Task: estimate the HSE result for Zn3Hg2Mg2S7 (Cm).
Answer: computed E_g (direct) 2.420 eV